{"compound": "Cu2HgSnTe3S", "space_group": "Cm", "method": "r2SCAN+rVV10", "bulk modulus [GPa]": 56}
{"compound": "Cd₅SeS₄", "space_group": "Cmc2₁", "method": "DFT (r2SCAN)", "bulk modulus [GPa]": 58}